Calculated properties

crystal; case; theory; remark; result
amorphous Ga2O3; "Ga atom (bonded to 5 O; 3.24 Å from the defect) at interstitial H (charge -1; as a hydroxyl; nearest metals Ga at 2.4 Å, Ga at 2.4 Å, Ga at 2.5 Å, Ga at 2.8 Å and Ga at 3.2 Å)"; r²SCAN; "such values missed their lab check; a learned potential made the glass; metals trap two of the electrons, and in HSE06 such forms are almost never as stable as charge +1; includes a lasting rearrangement of the glass"; "C_Q(⁷¹Ga) 18.9 MHz; η (EFG) 0.73"
amorphous In-Ga-Zn oxide (In:Ga:Zn = 10:1:1); "Ga atom (with a share of the trapped electrons; neighbours O at 1.82, 1.89 and 1.89 Å; nearest metal In at 3.05 Å; 1.81 Å from the defect) at an O vacancy (charge 0; the missing O was bonded to 2 In and 1 Ga; nearest metals Ga at 1.8 Å, In at 2.1 Å, In at 2.6 Å, In at 3.1 Å and In at 3.2 Å)"; HSE06 on r2SCAN geometries; "such values missed their lab check; a learned potential made the glass; it may ionize in a larger cell"; "C_Q(⁷¹Ga) -10.3 MHz; η (EFG) 0.38"
a-In–Ga–Zn–O with cation ratio In:Ga:Zn = 2:1:1; Ga atom (bonded to 4 O at 1.83 to 1.87 Å), quenched, defect-free, sample ID 1; r²SCAN; "such values missed their lab check; a learned potential made the glass"; "C_Q(⁷¹Ga) 14.4 MHz; η (EFG) 0.53"
InGaZnO4 (amorphous); "Ga atom (with a share of the trapped electrons; neighbours O at 1.88, 1.89 and 1.91 Å; nearest metal In at 2.79 Å; 3.29 Å from the defect) at interstitial H (charge -1; as a hydroxyl; nearest metals Ga at 2.6 Å, Zn at 2.6 Å, Zn at 2.8 Å, In at 2.9 Å and In at 3.1 Å)"; r²SCAN; "such values missed their lab check; a learned potential made the glass; metals trap two of the electrons, and in HSE06 such forms are almost never as stable as charge +1"; "C_Q(⁷¹Ga) -17.8 MHz; η (EFG) 0.71"
amorphous In-Ga oxide (In:Ga = 1:1); "Ga atom (neighbours O at 1.87, 1.90, 1.91, 1.93 and 2.29 Å; nearest metal Ga at 3.10 Å; 3.94 Å from the defect) at an O vacancy (charge +2; the missing O was bonded to 1 In and 2 Ga; nearest metals In at 2.1 Å, Ga at 2.2 Å, Ga at 2.3 Å, Ga at 2.7 Å and Ga at 3.2 Å)"; HSE06 on r2SCAN geometries; "such values missed their lab check; a learned potential made the glass; includes a lasting rearrangement of the glass"; "C_Q(⁷¹Ga) 26.1 MHz; η (EFG) 0.39"
amorphous In-Ga-Zn oxide (In:Ga:Zn = 3:1:1); "Ga atom (bonded to 4 O; 2.89 Å from the defect) at interstitial H (charge -1; as a hydroxyl; nearest metals Zn at 2.3 Å, Zn at 2.4 Å, Ga at 2.5 Å, Ga at 2.6 Å and In at 2.6 Å)"; LAK on r2SCAN geometries; "such values missed their lab check; a learned potential made the glass; it may ionize in a larger cell; metals trap two of the electrons, and in HSE06 such forms are almost never as stable as charge +1"; C_Q(⁷¹Ga) 20.1 MHz
amorphous In-Ga-O with In:Ga = 1:2; "Ga atom (bonded to 4 O; 3.31 Å from the defect) at an O vacancy holding two H (charge +2; as one H on metal and a hydroxyl; the missing O was bonded to 4 Ga; nearest metals Ga at 1.8 Å, Ga at 2.0 Å, Ga at 2.2 Å, Ga at 2.2 Å and Ga at 3.3 Å)"; HSE06 on r2SCAN geometries; "such values missed their lab check; a learned potential made the glass"; C_Q(⁷¹Ga) -21.5 MHz
a-In–Ga–Zn–O with cation ratio In:Ga:Zn = 1:3:2; Ga atom (bonded to 4 O at 1.83 to 1.89 Å), quenched, defect-free, sample ID 4; HSE06 on r2SCAN geometries; "such values missed their lab check; a learned potential made the glass"; C_Q(⁷¹Ga) 14.4 MHz
amorphous In-Ga-O with In:Ga = 1:5; Ga atom (bonded to 4 O at 1.83 to 1.89 Å) (the 2nd highest in coupling of 3 such), quenched, defect-free, sample ID 1; r2SCAN with semicore states; "such values missed their lab check; a learned potential made the glass"; C_Q(⁷¹Ga) 10.1 MHz
amorphous In-Ga-O with In:Ga = 2:1; Ga atom (bonded to 4 O at 1.84 to 1.95 Å), quenched, defect-free, sample ID 2; r²SCAN; "such values missed their lab check; a learned potential made the glass"; "C_Q(⁷¹Ga) 26.7 MHz; η (EFG) 0.26"
amorphous Ga-Zn-O with Ga:Zn = 2:1; Ga atom (bonded to 4 O at 1.81 to 1.92 Å), quenched, defect-free, sample ID 2; LAK on r2SCAN geometries; "such values missed their lab check; a learned potential made the glass"; C_Q(⁷¹Ga) 11.5 MHz
a-In–Ga–Zn–O with cation ratio In:Ga:Zn = 2:2:1; "Ga atom (bonded to 4 O; 3.97 Å from the defect) at interstitial H (charge -1; as H on metal; nearest metals Ga at 1.6 Å, In at 2.5 Å, Zn at 3.3 Å, Zn at 3.3 Å and In at 3.3 Å)"; r²SCAN; "such values missed their lab check; a learned potential made the glass; usually not the lowest form at this charge"; "C_Q(⁷¹Ga) -16.9 MHz; η (EFG) 0.42"
a-In–Ga–Zn–O with cation ratio In:Ga:Zn = 4:1:1; "Ga atom (bonded to 4 O; 2.35 Å from the defect) at interstitial H (charge -1; as a hydroxyl; nearest metals Ga at 2.3 Å, In at 2.4 Å, In at 2.6 Å, Zn at 2.7 Å and In at 2.7 Å)"; r²SCAN; "such values missed their lab check; a learned potential made the glass; metals trap two of the electrons, and in HSE06 such forms are almost never as stable as charge +1"; "C_Q(⁷¹Ga) -21.4 MHz; η (EFG) 0.74"
a-In–Ga–Zn–O with cation ratio In:Ga:Zn = 2:1:3; "Ga atom (bonded to 4 O; 3.20 Å from the defect) at an O vacancy holding one H (charge -1; as H on metal; the missing O was bonded to 2 In, 1 Ga and 1 Zn; nearest metals In at 2.1 Å, Zn at 2.1 Å, Ga at 2.1 Å, In at 2.2 Å and Zn at 3.3 Å)"; HSE06 on r2SCAN geometries; "such values missed their lab check; a learned potential made the glass; metals trap two of the electrons, and in HSE06 such forms are almost never as stable as charge +1; includes a lasting rearrangement of the glass; the sign means little, as η is near 1"; C_Q(⁷¹Ga) -9.4 MHz
a-In–Ga–Zn–O with cation ratio In:Ga:Zn = 1:4:1; "Ga atom (bonded to 4 O; 3.35 Å from the defect) at an O vacancy holding one H (charge -1; as H on metal; the missing O was bonded to 1 In and 2 Ga; nearest metals Ga at 1.5 Å, In at 1.6 Å, Ga at 2.3 Å, Ga at 3.3 Å and Zn at 3.6 Å)"; LAK on r2SCAN geometries; "such values missed their lab check; a learned potential made the glass; metals trap two of the electrons, and in HSE06 such forms are almost never as stable as charge +1; the sign means little, as η is near 1"; C_Q(⁷¹Ga) 14.3 MHz
amorphous In-Ga oxide (In:Ga = 3:1); "Ga atom (bonded to 4 O; to 5 O without the defect; 2.22 Å from the defect) at an O vacancy (charge 0; the missing O was bonded to 2 In and 2 Ga; nearest metals Ga at 1.8 Å, In at 1.9 Å, Ga at 2.2 Å, In at 2.7 Å and Ga at 3.3 Å)"; HSE06 on r2SCAN geometries; "such values missed their lab check; a learned potential made the glass; it may ionize in a larger cell"; C_Q(⁷¹Ga) 34.7 MHz